1. bilayer of α-In2Se3 (fourfold side up) on α-In2Se3 (fourfold side down) midway between AbBcA BaCcB and AbBcA CbAaC stacking, bottom-up stacking notation, uppercase anions, clamped-ion calculation with symmetric dual-gate doping and 300 K carriers: r²SCAN+rVV10 (remark: not checked against measurements) electronic free energy relative to AbBcA BaCcB stacking with 3×10¹³ electrons per cm² 21.61 meV per unit cell